Pt2Ti9N8 in I4/mmm by r2SCAN => bulk modulus B 260 GPa
CsTi6Ru8Os8Al8As2 in P4/mmm by r2SCAN => ρ_calc 10.01 g/cm^3, formation energy ΔE_cp relative to the most competing phases 79 meV atom⁻¹, E_coh per atom 6.03 eV per atom, N(E_F) 0.61 per eV per atom
GdGa in Cmcm, (111) surface plane by r2SCAN => specific surface energy 1.1 J/m2
GaTi4O3 in P-3m1 by a learned potential, on a structure that the potential relaxed and DFT didn't => equilibrium volume V_0 from ML force field relaxation only (no DFT relaxation) 12.91 Å3/atom, energy of formation ΔE_f from a machine-learned interatomic potential at the geometry optimized with that potential rather than DFT -1.910 eV per atom, ΔE_MLIP vs. competing phases (MLIP-relaxed, not DFT-relaxed) 296 meV atom⁻¹
Ba3SiTe5 in Pna21 by r2SCAN => E_f -1.4 eV per atom
Sc5Ti4N7 in C2/m by r2SCAN => modulus of rigidity (G) 143 GPa, tensile modulus 344 GPa
PbO in Aem2 by r2SCAN => calculated band gap 2.4 eV [measured: PbO (phase not stated): band gap = 2.8 eV]
Ni8GeSi7 in P-1, (02-1) surface, no spin by r2SCAN => work function Φ 4.9 eV
NaIrS2 in P-3m1 by r2SCAN => mean atomic volume 18 Å3/atom
Ti2NbSi6 in P6222 by r2SCAN => E_f -0.5 eV per atom
CuC2N3 in Cmcm by r²SCAN+rVV10 => mean atomic volume 13 Å3/atom
Co5Ni3Pt7 in I4mm by r2SCAN => magnetic moment 1.0 μB/atom
Tl2Ga2Se3S in C2/c by r2SCAN => bulk modulus B 24 GPa
KGaTe2 in I4/mcm by r²SCAN+rVV10 => mean atomic volume 31 Å3/atom
TaW2CoB3 in Cmcm, (130) surface plane by r2SCAN => specific surface energy 3.3 J/m2
dolomite-type MgSn(BO3)2 by r²SCAN+rVV10 => calculated band gap 4.7 eV